Computed values

- La₂Pt₃AuSi₄ (space group Amm2, No. 38): GGA-PBEsol ΔH_f -0.99 eV/atom
- PdNiSi (space group P6̄2m, No. 189): PET-OMat-S (machine-learned potential) ΔH_f -0.62 eV/atom
- NbWSe₄ (space group Cm, No. 8): r2SCAN meta-GGA (remark: doubtful: it includes the strain energy of another functional's geometry) ΔH_f -0.78 eV/atom
- ordered Mg₀.₂₅Zn₀.₇₅O (space group Pm, No. 6): WC ΔH_f -1.82 eV/atom
- ZrSnGe₂O₈ (space group P1̄, No. 2): GGA-PBE ΔH_f -1.94 eV/atom
- ilmenite CdSnO₃ (space group R3̄, No. 148): GGA-PBE (remark: doubtful: it includes the strain energy of another functional's geometry) ΔH_f -1.34 eV/atom
- 4H-NbSe2 (space group P-6m2): PBE+D3(BJ) ΔH_f -0.86 eV/atom
- Ca4I5Br3 (space group Cm): revPBE (remark: doubtful: it includes the strain energy of another functional's geometry) ΔH_f -1.77 eV/atom
- Al4AsSb3 (space group P-43m): PET-OMAD-S+D3(BJ) (machine-learned potential) ΔH_f -0.10 eV/atom
- TiAl3O6 (space group R3): WC (remark: doubtful: it includes the strain energy of another functional's geometry) ΔH_f -2.96 eV/atom
- Ga₂Al₅PAs₆ (space group Cm, No. 8): PET-OMAD-S (machine-learned potential) ΔH_f -0.41 eV/atom
- Sn2PbSi2Ge5 (space group C2): MACE-MPA-0 (machine-learned potential) ΔH_f 0.11 eV/atom
- PdPb₂ (space group I4/mcm, No. 140): MACE-MPA-0 (machine-learned potential) ΔH_f -0.21 eV/atom
- NdAlO3 (space group R-3c): GGA-PBEsol ΔH_f -3.37 eV/atom [measured: formation enthalpy = -1794.1 kJ/mol, or -3.7189 eV/atom (perovskite, 298 K)]
- ZrSnGeSiO₈ (space group P1̄, No. 2): MACE-MPA-0 (machine-learned potential) ΔH_f -2.38 eV/atom
- TiSnS₂Se₂ (space group P2/m, No. 10): PBE+D3(BJ) ΔH_f -0.78 eV/atom